DFT results

DFT (PBE) run on Al4 Cu1 Ru1 (No. 166), (112̄0) facet, film thickness 6.1 Å (remark: doubtful: it includes the strain energy of another functional's geometry) finished: surface formation energy = 1.38 J/m2